Simulation summary

Q: What does DFT-PBEsol give for a (11-20) slab of BaSnO3 (barium stannate) (R-3) (11.4 Å film)?
A: The IP is 5.68 eV.
As measured, BaSnO3 (Pm-3m) has an ionisation energy of 7.01 eV.

Q: What does r2SCAN+D4+SOC give for a (001) slab of GaHg2CsTe4 (I222) (9.4 Å film) (remark: doubtful: it includes the strain energy of another functional's geometry)?
A: The surface energy is 0.18 J m-2.

Q: What does SevenNet-0 (machine-learned potential) give for Ca5SrSSe3Te2 (Cm)?
A: The polycrystalline shear modulus in the Voigt-Reuss-Hill approximation is 21.98 GPa, the VRH Young's modulus is 56.29 GPa, the maximum phonon frequency at Γ (simulation cell) is 208.8 cm^-1, the energy of mixing ΔE_mix (reference states: Ca6SSe3Te2 and Sr6SSe3Te2, both in space group C2/m) is 8.217 meV/atom, the ν_H is 0.280 and the polycrystalline longitudinal sound velocity is 4.320 km s⁻¹.

Q: What does DFT (r2SCAN) give for Ta4W2Mo3 (P-3m1)?
A: The a-axis lattice constant is 4.539 Å, the lattice parameter c is 8.371 Å, the mass per unit volume is 15.34 g cm⁻³, the mean nearest-neighbor separation is 2.734 Å and the shortest nearest-neighbor distance is 2.695 Å.

Task: estimate the DFT-PBEsol result for a (001) slab of MoTi3C3 (Cmcm) (8.6 Å film).
Answer: average DOS within approximately ±0.2 eV of the Fermi level 0.302 states/eV per atom

Task: estimate the N12 result for neutral fluorine in an interstitial position (F_i) in Na5HCl4 (I4/mmm) (30-atom cell) (remark: doubtful: differences from other cells or methods may come from unequal k-meshes, smearings or other settings).
Answer: maximum local spin moment 0.133 Bohr magnetons

Q: What does hybrid DFT (HSE06) give for Cs5AuAsP (R3m)?
A: The formation energy per atom is -0.38 eV atom⁻¹.

Q: What does DFT (r2SCAN) give for a neutral missing phosphorus atom (v_P) (next to 5 Co and 1 Ni) in NiCo3P4 (Pm) (32-atom cell, from the pure elements)?
A: The formation energy E_f is 0.87 eV.

Q: What does r2SCAN+D3(BJ)-ATM give for a two-dimensional (2D) nanosheet of ordered In0.75Ga0.25Se0.75S0.25?
A: The theoretical width of the largest electronic gap close to E_F is 1.960 eV and the theoretical energy gap between occupied and unoccupied states is 1.960 eV.

Q: What does MACE-MPA-0 (machine-learned potential) give for ordered IrAsTe0.25Se0.75 (R3)?
A: The bulk modulus B_0 is 158 GPa.

Q: What does r2SCAN+rVV10 give for a neutral Mn-on-Ni antisite in Mn5FeNi4 (P4/m) (30-atom cell) (remark: doubtful: the cells may differ in a second way, such as a distortion that only some of them made, so their differences needn't come from the stated change)?
A: The average DOS within approximately ±0.4 eV of the Fermi level is 0.324 states/eV per atom and the spin polarization near E_F is -2.55 %.

Task: estimate the hybrid DFT (HSE06) result for Al5Ni2PtCo2 (P4/mmm).
Answer: average DOS within approximately ±0.2 eV of the Fermi level 0.240 states/eV per atom

Q: What does DFT (r2SCAN) give for a (11-20) slab of Ga4PdRh2Y (R-3m) (6.3 Å film)?
A: The WF is 4.34 eV.

Task: estimate the PBEsol+DMFT result for beta-cobalt pyroarsenate.
Answer: maximum dynamically screened moment of a d shell in the paramagnetic state 2.921 Bohr magnetons and maximum equal-time d-shell moment 2.936 Bohr magnetons

Task: estimate the optPBE-vdW result for TaCu5 (P4/mmm).
Answer: average DOS within approximately ±0.2 eV of the Fermi level 0.501 states/eV per atom

Q: What does DFT (LDA) give for W3TeO12 (R-3) (remark: doubtful: it includes the strain energy of another functional's geometry)?
A: The energy of mixing ΔE_mix (reference states: TeO3 and WO3, both in space group R-3c) is -2.766 meV/atom.